amorphous InGaZnO$_{4}$ capped with amorphous Al$_{2}$O$_{3}$, Al atom (bonded to 5 O at 1.79 to 1.93 Å; 5.3 Å into the amorphous Al2O3 from the interface) in a stack by HSE06 (remark: one small model of the interface) -> IAO atomic charge of aluminum in the electronic ground state 1.31 e